{"compound": "PdPtGe", "space_group": "P1", "system": "Bi substituting for Ge (site 1 of 3), 1 in 9", "method": "DFT (PBEsol)", "substitution energy [eV]": 1.4}
{"compound": "GaAl3PAs3", "space_group": "R3m, #160", "system": "substitutional indium impurity at the gallium site (In_Ga), sublattice concentration 1/4", "method": "DFT (PBE)", "substitution energy [eV]": 0.3}
{"compound": "SnSi3C2Ge2", "space_group": "P3m1, #156", "system": "substitutional indium impurity at the tin site (In_Sn), sublattice concentration 1/4", "method": "r²SCAN+SOC", "remark": "doubtful: it includes the strain energy of another functional's geometry", "substitution energy [eV]": -0.5}
{"compound": "Ge3Si3N8", "space_group": "R3, #146", "system": "substitutional carbon impurity at the nitrogen site (C_N) (next to 3 Si), sublattice concentration 1/16", "method": "MACE-MPA-0 (machine-learned potential)", "substitution energy [eV]": 2.2}
{"compound": "CdPtF6", "space_group": "R-3", "system": "Bi substituting for Pt, 1 in 4", "method": "DFT (r2SCAN)", "remark": "doubtful: it includes the strain energy of another functional's geometry", "substitution energy [eV]": -2.7}
{"compound": "TaNb2C3", "space_group": "P-3m1, #164", "system": "substitutional antimony impurity at the niobium site (Sb_Nb), sublattice concentration 1/8", "method": "DFT (r2SCAN)", "remark": "doubtful: it includes the strain energy of another functional's geometry", "substitution energy [eV]": 5.9}
{"compound": "trititanium aluminide (Ti3Al)", "space_group": "P63/mmc, #194", "system": "substitutional indium impurity at the aluminum site (In_Al), sublattice concentration 1/6", "method": "LAK", "substitution energy [eV]": 0.8}
{"compound": "silver aluminum diselenide (AgAlSe2)", "space_group": "I212121, #24", "system": "substitutional lead impurity at the silver site (Pb_Ag), doped at 1 in 8, biaxially strained by -1.5% in the (100) plane", "method": "PET-MAD-S 1.6 (machine-learned potential)", "substitution energy [eV]": 0.7}